Computed values

- P21/c BaO2H2(001) on P63mc GaN(10-10): r2SCAN+rVV10 with HSE06 band edges valence band offset ΔEv (positive if lower in GaN) -1.77 eV, conduction band offset ΔEc (positive if lower in GaN) 1.51 eV
- film of Cu2CdSiS4(010) (Pmn21) on Mg3Nb6O11(10-10) (P-3m1): r2SCAN+rVV10 with HSE06 band edges valence band offset ΔEv (positive if lower in Mg3Nb6O11) -1.83 eV, conduction band offset ΔEc (positive if lower in Mg3Nb6O11) -0.651 eV
- film of yttrium scandate (001) (Pnma) on potassium hydride (100) (Fm-3m), coincidence cell 3: r2SCAN+rVV10 with HSE06 band edges valence band offset ΔEv (positive if lower in KH) -0.158 eV, conduction band offset ΔEc (positive if lower in KH) 1.64 eV
- film of disilicon dinitride oxide (110) (Cmc21) on tantalum(V) nitride (001) (Cmcm): r2SCAN+rVV10 with HSE06 band edges valence band offset ΔEv (positive if lower in Ta3N5) -0.927 eV, conduction band offset ΔEc (positive if lower in Ta3N5) 3.49 eV
- film of gallium phosphide (111)B (F-43m) on yttrium oxyfluoride (0001) (R-3m): r2SCAN+rVV10 with HSE06 band edges valence band offset ΔEv (positive if lower in YOF) 3.09 eV, conduction band offset ΔEc (positive if lower in YOF) -1.36 eV
- film of gallium selenide (0001) (P63/mmc) on indium(III) selenide (10-10) (P61): r2SCAN+rVV10 with HSE06 band edges valence band offset ΔEv (positive if lower in In2Se3) 0.775 eV, conduction band offset ΔEc (positive if lower in In2Se3) 0.704 eV
- film of Ga7Te10(01-12) (R32) on cadmium selenide (110) (F-43m): r2SCAN+rVV10 with HSE06 band edges valence band offset ΔEv (positive if lower in CdSe) 0.763 eV, conduction band offset ΔEc (positive if lower in CdSe) 0.860 eV
- film of strontium cyanamide (01-12) (R-3m) on lead titanate (100) (P4mm): r2SCAN+rVV10 with HSE06 band edges valence band offset ΔEv (positive if lower in PbTiO3) 0.120 eV, conduction band offset ΔEc (positive if lower in PbTiO3) 1.67 eV
- film of Li2PdO2(001) (Immm) on zinc oxide (10-10) (P63mc): r2SCAN+rVV10 with HSE06 band edges valence band offset ΔEv (positive if lower in ZnO) 0.923 eV, conduction band offset ΔEc (positive if lower in ZnO) 1.65 eV
- film of strontium titanate (100) (Pm-3m) on aluminum antimonide (100) (F-43m): r2SCAN+rVV10 with HSE06 band edges valence band offset ΔEv (positive if lower in AlSb) -2.98 eV, conduction band offset ΔEc (positive if lower in AlSb) -1.20 eV
- film of aluminum nitride (0001)B (P63mc) on SrMg2N2(0001) (P-3m1), coincidence cell 2: r2SCAN+rVV10 with HSE06 band edges valence band offset ΔEv (positive if lower in SrMg2N2) 1.12 eV, conduction band offset ΔEc (positive if lower in SrMg2N2) 3.81 eV
- P4/nmm WO3(001) on I41/a SrMoO4(001): r2SCAN+rVV10 with HSE06 band edges valence band offset ΔEv (positive if lower in SrMoO4) 0.608 eV, conduction band offset ΔEc (positive if lower in SrMoO4) -2.91 eV
- film of Sr3Sn2O7(100) (Cmcm) on BaHfN2(001) (P4/nmm): r2SCAN+rVV10 with HSE06 band edges valence band offset ΔEv (positive if lower in BaHfN2) -2.36 eV, conduction band offset ΔEc (positive if lower in BaHfN2) -0.374 eV
- I-42d CaGeN2(001) on I41/a CaZnF4(001), fit 2: r2SCAN+rVV10 with HSE06 band edges valence band offset ΔEv (positive if lower in CaZnF4) 4.47 eV, conduction band offset ΔEc (positive if lower in CaZnF4) 0.660 eV
- Pnma Sb2S3(101) on P4/nmm Bi2OS2(001): r2SCAN+rVV10 with HSE06 band edges valence band offset ΔEv (positive if lower in Bi2OS2) -0.761 eV, conduction band offset ΔEc (positive if lower in Bi2OS2) 0.0839 eV
- film of magnesium titanate (01-12) (R-3) on Cu2CdSnTe4(101) (I-42m): r2SCAN+rVV10 with HSE06 band edges valence band offset ΔEv (positive if lower in Cu2CdSnTe4) -3.59 eV, conduction band offset ΔEc (positive if lower in Cu2CdSnTe4) 1.17 eV
- P-3m1 ZrSe2(0001) on I-42d CuGaS2(101): r2SCAN+rVV10 with HSE06 band edges valence band offset ΔEv (positive if lower in CuGaS2) 0.275 eV, conduction band offset ΔEc (positive if lower in CuGaS2) -1.06 eV
- film of neodymium oxybromide (001) (P4/nmm) on barium titanate (100) (Amm2): r2SCAN+rVV10 with HSE06 band edges (remark: 4f levels left out) valence band offset ΔEv (positive if lower in BaTiO3) -1.04 eV, conduction band offset ΔEc (positive if lower in BaTiO3) 0.938 eV
- film of zinc selenide (100) (F-43m) on barium titanate (100) (Amm2), coincidence cell 2: r2SCAN+rVV10 with HSE06 band edges valence band offset ΔEv (positive if lower in BaTiO3) 1.81 eV, conduction band offset ΔEc (positive if lower in BaTiO3) 0.632 eV
- film of LiC(101) (Immm) on barium telluride (100) (Fm-3m), coincidence cell 2: r2SCAN+rVV10 with HSE06 band edges valence band offset ΔEv (positive if lower in BaTe) -2.57 eV, conduction band offset ΔEc (positive if lower in BaTe) 0.0251 eV
- film of cadmium sulfide (11-20) (P63mc) on silver metasilicate (001) (P212121): r2SCAN+rVV10 with HSE06 band edges valence band offset ΔEv (positive if lower in Ag2SiO3) 0.128 eV, conduction band offset ΔEc (positive if lower in Ag2SiO3) 0.301 eV
- I-4 ZnGa2S4(100) on P4/nmm WO3(001): r2SCAN+rVV10 with HSE06 band edges valence band offset ΔEv (positive if lower in WO3) -0.612 eV, conduction band offset ΔEc (positive if lower in WO3) 1.30 eV
- P63/mmc WS2(0001) on Fd-3m Si(110), fit 2: r2SCAN+rVV10 with HSE06 band edges valence band offset ΔEv (positive if lower in Si) -0.0492 eV, conduction band offset ΔEc (positive if lower in Si) 0.339 eV
- film of potassium cuprate(III) (110) (Cmcm) on molybdenum disulfide (0001) (P63/mmc): r2SCAN+rVV10 with HSE06 band edges valence band offset ΔEv (positive if lower in MoS2) -0.409 eV, conduction band offset ΔEc (positive if lower in MoS2) 1.09 eV